DFT results

At the DFT (LDA) level, a two-dimensional structure of HfBiTe (hafnium bismuth telluride) (two layers, parallel, Te over Hf) shows a density of states within about 0.2 eV of the Fermi energy of 0.445 states/eV per atom and an interlayer binding energy of the bilayer of 0.298 J/m2.